Computed values

AuTe2I (space group Pmma)
functional: HSE06 with spin–orbit coupling
intrinsic S$_{aa}$(300 K): -56 μV/K
intrinsic S$_{aa}$(600 K): -86 μV/K
intrinsic S$_{aa}$(900 K): -88 μV/K
undoped b-axis Seebeck coefficient at 300 K: 33 μV/K
undoped b-axis Seebeck coefficient at 600 K: 59 μV/K
undoped b-axis Seebeck coefficient at 900 K: 68 μV/K

SrPtRhO6 (space group P312)
functional: hybrid DFT (HSE06)
high-frequency dielectric constant ε$_{∞}$: 16.4
optical refractive index: 4.05
optical birefringence: 2.212
normal-incidence reflectivity from ε$_{∞}$: 0.364
clamped-ion polarisability: 25.1 Å³ per formula unit